{"compound": "SrBi2HfO6", "space_group": "R3", "method": "PBEsol", "static dielectric constant κ": 37.7}
{"compound": "hexagonal SrCd2Ag3", "space_group": "#191", "method": "MACE-MPA-0 (machine-learned potential)", "bulk modulus [GPa]": 47}
{"compound": "rhombohedral AgRhS2", "space_group": "#166", "system": "lattice parameters set to AuRhS2 values", "method": "rev-vdW-DF2", "theoretical minimum direct band gap [eV]": 0.975}
{"compound": "AgCuTlInS4", "space_group": "I-4", "system": "on the lattice of AgCuTlInSe4", "method": "PBEsol", "lowest Γ-point phonon frequency excluding acoustic modes (imaginary reported as negative) [cm-1]": 43.79}
{"compound": "rhombohedral In3BPSb3", "space_group": "#160", "method": "LDA", "density of states within about 0.2 eV of the Fermi energy [states/eV per atom]": 0.103}
{"compound": "CaLuGaSi", "space_group": "Amm2", "method": "PBEsol", "formation energy from the elements [eV per atom]": -0.60}
{"compound": "FeB-type TiSi", "method": "LDA", "density of states within about 0.2 eV of the Fermi energy [states/eV per atom]": 0.317}
{"compound": "orthorhombic MgZnGeO4", "space_group": "#74", "method": "MACE-MPA-0+D3(BJ) (machine-learned potential)", "ΘD (elastic) [K]": 563.9}
{"compound": "Sr2AgAuBi2", "space_group": "Cm", "method": "HSE06", "density of states within about 0.4 eV of the Fermi energy [states/eV per atom]": 0.042}
{"compound": "cubic CuCoP", "space_group": "#216", "method": "SCAN+rVV10", "formation energy from the elements [eV per atom]": -0.16}
{"compound": "AcSBr", "space_group": "P4/nmm", "method": "r²SCANh", "theoretical minimum direct band gap [eV]": 4.512}
{"compound": "rhombohedral CaLaS2", "space_group": "#166", "method": "HSE06", "theoretical band gap [eV]": 0.00}
{"compound": "Li2Ga2SeTe3", "space_group": "C2", "method": "HSE06", "formation energy from the elements [eV per atom]": -0.82}
{"compound": "cristobalite-type GeO2", "space_group": "#92", "method": "PBEsol", "Hill-averaged shear modulus GH [GPa]": 23.80, "Hill-averaged Young's modulus [GPa]": 51.05, "elastic stiffness constant C11 [GPa]": 46.11, "elastic stiffness constant C12 [GPa]": 3.01, "elastic stiffness constant C13 [GPa]": 10.26, "elastic stiffness constant C33 [GPa]": 39.83, "experimental value": "GeO2 (amorphous, glass): Young's modulus = 43.3 GPa; GeO2 (amorphous, vitreous): shear modulus = 18.9 GPa (77 K)"}
{"compound": "ScCdNi4", "space_group": "F-43m", "system": "on the lattice of ScMnNi4", "method": "MACE-MPA-0 (machine-learned potential)", "lowest Γ-point phonon frequency excluding acoustic modes (imaginary reported as negative) [cm-1]": 117.2}
{"compound": "monoclinic Bi2O2S", "space_group": "#15", "method": "SevenNet-l3i5 (machine-learned potential)", "formation energy from the elements [eV per atom]": -0.90}